According to HSE06, MgZn2S3 in #156 (biaxially strained by -0.5% in the (0001) plane) has a calculated E_gap of 3.45 eV.